formula	system	functional	remark	transition level above valence band of amorphous Y2O3 (+1/0) [eV]
near-interface oxygen vacancy in a-Y$_{2}$O$_{3}$/a-SiO$_{2}$	4-coordinated site (all Y) in amorphous Y$_{2}$O$_{3}$, 1.3 Å away from interface 1	TASK	one site in one model; the same calculation in HSE06 missed its lab check	3.83